[r2SCAN+rVV10] (100) tetragonal rutile VO2 surface, 11.3 Å thick film: work function = 6.0 eV; vs experimental value: VO2 (P21/c): work function 4.81 eV
[HSE06 hybrid DFT] A15 Ta3Sn, W atom occupying a Sn lattice site (W(Sn)), substituted fraction x = 1/8: density of states within about 0.4 eV of the Fermi level = 0.721 states/eV per atom
[DFT (PBEsol)] Ti2Rh3Cu [P-3m1] (remark: without LO-TO splitting): highest zone-center phonon = 285 cm⁻¹
[r2SCAN meta-GGA] YZr3 [P63/mmc]: volume = 25 Å³ per atom
[r2SCAN+D4] In2GaAlSb4 [P-4m2], B atom occupying a Ga lattice site (B(Ga)), substituted fraction x = 1/4: substitution energy = 2.1 eV
[BLYP] MgRhNiIn [F-43m]: density of states within about 0.2 eV of the Fermi level = 0.560 states/eV per atom, mean Fermi velocity = 4.588 10⁵ m/s
[HSE06 hybrid DFT] Cd5Zn3S3Se5 [P3m1]: calculated widest gap near the Fermi level = 1.565 eV, calculated gap between filled and empty levels = 1.565 eV
[HSE12s] Ge2Ga2Bi2SeS [Pm] (remark: doubtful: it includes the strain energy of another functional's geometry): energy of mixing from GeGaBiSe and GeGaBiS in the P3m1 structure = -1.030 meV/atom
[HSE06 hybrid DFT] Pd4Au3Al [I4/mmm], neutral Au-on-Al antisite, 32-atom cell, from the pure elements (remark: doubtful: it includes the strain energy of another functional's geometry): formation energy = 2.6 eV
[r2SCAN+rVV10] IrCo2Ni2Al5 [P4mm]: magnetic moment = 0.1 μB per atom
[PET-OMAD-S (machine-learned potential)] AlB2PAs2 [Imm2]: bulk modulus = 112 GPa
[HSE06 hybrid DFT] Mo3Ni [Pm-3n], Co substituting for Ni, 1 in 8: substitution energy = 0.9 eV
[HSE06 hybrid DFT] (100) CsNaHgTe2 surface [I-4m2], 7.1 Å thick film: calculated smallest direct gap = 1.124 eV
[PBE0] Na2HSI [P21/m]: calculated widest gap near the Fermi level = 5.219 eV, calculated gap between filled and empty levels = 5.219 eV
[HSE06 hybrid DFT] MgRh4Zn2In [P4/mmm], Cd atom occupying a Mg lattice site (Cd(Mg)), substituted fraction x = 1/4: density of states within about 0.4 eV of the Fermi level = 0.330 states/eV per atom
[SevenNet-l3i5 (machine-learned potential)] SnGeB4O6F4 [Cm] (remark: doubtful: it includes the strain energy of another functional's geometry): formation energy = -2.3 eV per atom
[DFT-LDA] α-SnO: density of states within about 0.4 eV of the Fermi level = 0.057 states/eV per atom
[HSE06 hybrid DFT] Sn2Si5Ge7 [I-4m2], Sb atom occupying a Sn lattice site (Sb(Sn)), substituted fraction x = 1/4: calculated widest gap near the Fermi level = 0.658 eV, calculated gap between filled and empty levels = 0.000 eV
[DFT (PBEsol)] (010) SrCuInSe3 surface [P21/m], 10.1 Å thick film: ionization energy = 5.0 eV
[DFT-LDA] CoVS3 [P21/m], neutral S vacancy (Vac(S)) (4-fold site), supercell of 30 atoms (remark: doubtful: the result may owe much to the strain of another method's geometry): density of states within about 0.4 eV of the Fermi level = 0.703 states/eV per atom
[SevenNet-0 (machine-learned potential)] Hf6Zn7 [R-3m] (remark: without LO-TO splitting): highest zone-center phonon = 269 cm⁻¹
[r2SCAN+rVV10] (010) BaCF surface [C2/m], 6.5 Å thick film: calculated smallest direct gap = 3.319 eV
[MACE-MPA-0 (machine-learned potential)] EuB3O6 [C2/c], neutral B vacancy (V(B)) (4-fold site), 40-atom host supercell, chemical potentials taken from the elemental phases: formation energy = 9.4 eV
[r2SCAN+D3(BJ)-ATM+SOC] (100) BaGaSbF surface [P4/nmm], 4.8 Å thick film: surface energy = 0.6 J/m²